HSE06 on r2SCAN geometries run on amorphous indium zinc oxide with an atomic In:Zn ratio of 1:3, O atom (bonded to 2 In and 1 Zn; 3.55 Å from the defect) at an O vacancy holding one H (charge -1; as H on metal; the missing O was bonded to 2 In and 2 Zn; nearest metals Zn at 1.8 Å, In at 2.0 Å, In at 2.3 Å, Zn at 2.4 Å and Zn at 3.3 Å) (remark: such values missed their lab check; a learned potential made the glass; it may ionize in a larger cell; metals trap two of the electrons, and in HSE06 such forms are almost never as stable as charge +1) finished: ¹⁷O quadrupolar coupling constant C_Q = 5.00 MHz
HSE06-D3//r2SCAN+rVV10 run on NH3 on hydroxyl-covered α-Al2O3 (1-102) with μ1-OH and bridging OH densities of 4.1 and 4.1 nm⁻², respectively, coverage 0.82 per nm², intact (remark: not checked against measurements) finished: adsorption energy, defined as E(adsorbate/surface) − E(surface) − E(free adsorbate) = -1.98 eV
ωB97X-D3(BJ) run on gaseous Hf(OSiH2OSiH2OH)(CH3)Cp2 finished: dipole moment μ = 4.31 D
DFT (r2SCAN) run on monoclinic HfO2 (P21/c), interstitial O, net spin 0 μB at charge 0 and 1 μB at charge -1 (remark: one charge is never the lowest (negative U); this method missed its lab check) finished: acceptor ionization energy (1−/0) = 1.92 eV, (1−/0) charge transition level below the CBM = 2.67 eV
DFT (r2SCAN) run on low-density amorphous InGaZnO4 (5.24 g/cm³), O atom (bonded to 1 In, 1 Ga and 1 Zn; to 1 In and 2 Ga without the defect; 2.16 Å from the defect) at an O vacancy (charge +2; the missing O was bonded to 1 Ga and 3 Zn; nearest metals Zn at 1.8 Å, Ga at 2.0 Å, Zn at 2.8 Å, Zn at 2.8 Å and In at 3.5 Å) (remark: not checked against measurements; a learned potential made the glass; includes a lasting rearrangement of the glass; without the cell's charged background, about 0.2 eV higher per unit of positive charge; with the core hole its sign may differ) finished: ΔEB(O 1s, initial state) with respect to the pristine-film O average = 0.06 eV, initial-state O 1s core-level binding energy shift relative to the same atom in the defect-free structure = -0.20 eV
ωB97M-V/SMD//B3LYP-D4 run on first transition state in the aqueous cleavage of the Si-Si bond of Si(OH)2F-SiH3 (a cluster model of silicon) by HF2⁻, 3 further explicit waters, etchant at 1 mol/L, associative path; at this point: Si-F forms finished: Wiberg bond index of the Si–Si bond to the leaving group = 0.90, central Si atomic charge (IAO) = 1.59 e, IAO charge on the leaving Si = 0.30 e, Wiberg bond order of the Si–F bond being formed = 0.16
scalar-relativistic Hartree-Fock run on isolated Fe⁰–Ni⁰ atom pair, lowest electronic state found, relative to the separate atoms (remark: not checked against measurements) finished: interaction energy at a separation of 1.2 Å = 33.18 eV, interaction energy at a separation of 1.3 Å = 22.87 eV, interaction energy at a separation of 1.4 Å = 15.94 eV, interaction energy at a separation of 1.5 Å = 11.30 eV, interaction energy at a separation of 1.6 Å = 8.277 eV, interaction energy at a separation of 1.8 Å = 4.568 eV
RPBE + Boltzmann transport run on gamma-TiAl (remark: the same calculation in r2SCAN missed its lab check) finished: a-axis phonon-limited resistivity at 295 K = 16.5 μΩ cm, ρph along the c axis at 295 K = 29.7 μΩ cm, directionally averaged electron-phonon resistivity at 295 K = 19.4 μΩ cm
harmonic transition-state theory on RPBE//rev-vdW-DF2 run on decomposition of *CCC to *C2 and *C over PtSi(011) with Si termination (axis convention b < a < c) (remark: the surface itself rearranges; the barrier may be too low, as DFT didn't follow the whole path) finished: log10 of the forward rate constant in s⁻¹ at 200 °C = -13.9, log10 of the forward rate constant in s⁻¹ at 300 °C = -9.1, log10 of the forward rate constant in s⁻¹ at 400 °C = -5.7
PBEsol on rescaled r2SCAN geometries run on TaN (P-6m2), C trapped at a vacancy of Ta, C next to 1 N, host N displaced off the lattice sites (remark: not checked against measurements) finished: ZPE-uncorrected E_bind(C_i–vacancy) with attraction taken as positive = 2.80 eV, Eb(C–vacancy) for interstitial C (positive = bound, incl. r²SCAN ZPE) = 2.81 eV
HSE06-D3(BJ)//r2SCAN+rVV10 run on α-AlF3(01-12) at its fivefold-coordinated site, reaction Al* + 3 F* + SiI4(g) → Al vacancy + AlF2I(g) + SiFI3(g) at a top Al atom (originally bonded to 5 F), 1.92 nm² cell (remark: r2SCAN+rVV10 missed its lab check on which materials etch) finished: overall reaction energy, normalised to the number of atoms removed = 5.07 eV
r2SCAN+rVV10 run on α-cristobalite SiO2(101) with 4.9 Q³ silanols/nm², C atom (in C6H17N2OZr; bonded to 2 H, N and C; one of 2 alike) of the adsorbed product of the step O-Zr(NEtMe)3* + H2O → O-Zr(NEtMe)2(OH)* + HNEtMe (earlier: Zr(NEtMe)4 binds at O-H and loses NEtMe as HNEtMe), coverage 0.61 per nm² (remark: the product may have lower forms) finished: C–H bond length = 1.10 angstrom, C–N bond length = 1.46 angstrom, bond length d(C-C) = 1.53 angstrom, vertical position with respect to the top non-H surface atom prior to adsorption = 2.1 angstrom